First-principles data

With r²SCAN+rVV10, we obtain for polar orthorhombic (Pca21) ZrO2 with Sr on 9.38% of the cation sites and compensating vacancies on 4.69% of the O sites (stress-free, one quasi-random Zr29Sr3O61 cell, single domain, axis 1 the long one and 3 along the polarization as counted from fluorite) (remark: not checked against measurements) a 33 component of the piezoelectric strain tensor d of -4.5 pm/V, a 31 component of the piezoelectric strain tensor d of 4.8 pm/V, a 32 component of the piezoelectric strain tensor d of -3.9 pm/V, a 15 component of the piezoelectric strain tensor d of 7.3 pm/V, a 24 component of the piezoelectric strain tensor d of 11.9 pm/V and a d33,f piezo coefficient of a clamped thin film (c-axis direction) of -4.10 pm/V.
With RPBE//rev-vdW-DF2, we obtain for the reaction Ta(N(CH3)2)3* → Ta(N(CH3)2)2* + N(CH3)2* on N-terminated ε-TaN(10-11) (remark: this method puts whole depositions too far uphill) a surface reaction energy ΔE, each adsorbate in its own cell of -0.69 eV.
Calculations on Al-doped tetragonal (P42/nmc) Hf0.5Zr0.5O2 with Al on 6.25% of cation sites and compensating vacancies on 1.56% of O sites (clamped to the polar phase's (001) plane at -2% biaxial strain, in its own lowest orientation, one quasi-random Hf15Zr15Al2O63 cell) with HSE06 on r²SCAN+rVV10 geometries (remark: not checked against measurements) yield a highest occupied energy level vs. that of the ferroelectric Pca2_1 film, aligned on the anions of -0.18 eV and a CBM position referenced to the CBM of the polar Pca21 film, using anion alignment of 0.30 eV.
With HSE06, we obtain for tetragonal (P42/nmc) HfO2 with Gd on 12.5% of the cation sites and Nb on 12.5% of the cation sites (stress-free, one quasi-random Hf24Gd4Nb4O64 cell) (remark: the same calculation in r2SCAN+rVV10 missed its lab check; the tetragonal cell is distorted, and is tetragonal only on average) a mean static dielectric constant at fixed strain of 36.9, a lowest principal low-frequency permittivity at constant strain, electronic plus ionic of 22.6, an intermediate principal component of the static permittivity tensor (clamped) of 40.4 and a maximum principal value of the clamped static dielectric tensor (constant strain) of 47.6.
Calculations on gaseous RhBr3 with r²SCAN-D4//PBE0-D3(BJ) (remark: a ground state's spin is unsure) yield a ΔE_ST (E_T − E_S) of -15.2 kJ/mol and an energy of the quintet relative to the singlet of -2.6 kJ/mol.
With rev-vdW-DF2, we obtain for splitting of chemisorbed SiCl2I2 into adsorbed SiClI2 and a chlorine adatom on Si-terminated WSi2(112) with the tetragonal structure (remark: further bonds break past the saddle) a stretched Cl-Si bond length in the TS geometry (bond breaking) of 3.34 Å, an abs(ν_imag) at the TS, rigid slab of 73 cm^-1, a net Bader charge of the adsorbate at the transition state of -1.21 e and a ΔE_ZPE‡ for the forward reaction of -0.01 eV.
With r²SCAN, we obtain for an O atom (bonded to 2 In and 2 Zn at 1.98 to 2.27 Å) in amorphous multicomponent oxide with In, Ga and Zn cations in a mole ratio of 5:1:6 (defect-free, quenched sample 4) (remark: such values missed their lab check; a learned potential made the glass) an electric quadrupole coupling constant C_Q of the O-17 nucleus of 2.49 MHz and an EFG asymmetry parameter η of 0.22.
With r²SCAN+rVV10, we obtain for the reaction Si-Si + NH3 → Si-NH2 + H-Si of one molecule with one Si-Si bond in a-SiOₓ (x = 1.5, Si44O66 model) (at one 2.29 Å bond picked as typical, with the attacked Si bonded to 2 O and 2 Si, and the leaving Si to 1 O and 3 Si at angles of 101°, 104° and 110° to the bond, before the molecule comes) (remark: the glass is a bond-switching model) a net Bader charge of the silicon atom under attack of 1.43 e and a net atomic charge of the leaving Si from Bader analysis of 1.27 e.
Calculations on an ordered monolayer of the aminosilane C15H35NSi (O-H* + R-SiMe2(NMe2) → O-SiMe2R* + HNMe2, R = undecyl) on α-quartz SiO2(0001) with 9.7 geminal silanols per nm² (3.25 molecules per nm², 2 per cell) with rev-vdW-DF2 (remark: this kind of calculation missed its lab check; such changes were mostly too negative) yield a work function change upon coating (vacuum level shift, no band bending) of -1.33 eV.
Calculations on the reactant complex of the gas-phase reaction HfI4 + Si(OH)(OSiH3)3 → Hf(OH)I3 + SiI(OSiH3)3 (singlet; second reactant: a molecular model of a lone silanol; surface modeled: silica) with PW6B95-D3(BJ)//ωB97X-D3(BJ) (remark: not checked against measurements) yield a ΔH(298 K) relative to separated reactants of -97.0 kJ/mol.
Calculations on the gas-phase reaction GeH3(NiPr2) → GeH3 + NiPr2 with ωB97M-V//PBE0-D3(BJ) (remark: not checked against measurements) yield a bond strength as the dissociation enthalpy at T = 298 K of 284.0 kJ/mol, a free energy change ΔG for the reaction at 298 K, 1 bar of 232 kJ/mol, a free energy change ΔG for the reaction at 500 K, 1 bar of 196 kJ/mol and a free energy change ΔG for the reaction at 700 K, 1 bar of 161 kJ/mol.
With RPBE on rescaled r²SCAN geometries, we obtain for the C-N pair (interstitial C and interstitial N) in iridium in No. 225 (108-site supercell, 4.19 Å apart, sharing no host neighbours, C beside 6 Ir, N beside 4 Ir) (remark: not checked against measurements; may not be converged with the cell's size) a binding energy of the complex (positive if association is favoured) of 0.047 eV.